| crystal | space group | case | theory | result | experimental value |
|---|---|---|---|---|---|
| Mg₂₉In₂Te₃₂ | P-42m, #111 | - | r2SCAN+rVV10 | mass density 3.92 g cm⁻³; formation energy ΔEcp relative to the most competing phases 21 meV per atom; cohesive energy per atom 3.15 eV/atom | - |
| YFeGe₂ | P2₁/m, #11 | - | r2SCAN | mass density 6.59 g cm⁻³; formation energy ΔEcp relative to the most competing phases 81 meV per atom; cohesive energy per atom 4.61 eV/atom; DOS at the Fermi level 0.49 per eV per atom | - |
| LiCuO₂ | P2₁/c, #14 | - | r2SCAN+U | mass density 4.69 g cm⁻³; formation energy ΔEcp relative to the most competing phases 24 meV per atom | - |
| Ir2ZnAl2 | P-3m1 | - | r2SCAN | mass density 10.82 g cm⁻³; formation energy ΔEcp relative to the most competing phases 225 meV per atom; cohesive energy per atom 5.19 eV/atom; DOS at the Fermi level 0.43 per eV per atom | - |
| thorium monosilicide (ThSi) | Cmcm, #63 | - | r2SCAN+rVV10 | mass density 9.02 g cm⁻³; formation energy ΔEcp relative to the most competing phases 19 meV per atom; cohesive energy per atom 6.29 eV/atom; DOS at the Fermi level 0.78 per eV per atom | ThSi (Pnma): density 9.03 g/cm³ |
| Sc2Ti2N3 | R-3m | no spin | r2SCAN | mass density 4.56 g cm⁻³; cohesive energy per atom 6.30 eV/atom; DOS at the Fermi level 0.593 per eV per atom | - |
| Lu6Os6Ga16Si | R3m | - | r2SCAN | mass density 11.06 g cm⁻³; formation energy ΔEcp relative to the most competing phases 54 meV per atom; cohesive energy per atom 4.80 eV/atom; DOS at the Fermi level 0.35 per eV per atom | - |
| CsRbNi₁₂In₁₄ | R3m, #160 | - | r2SCAN+rVV10 | mass density 7.50 g cm⁻³; formation energy ΔEcp relative to the most competing phases 12 meV per atom; cohesive energy per atom 3.70 eV/atom; DOS at the Fermi level 0.43 per eV per atom | - |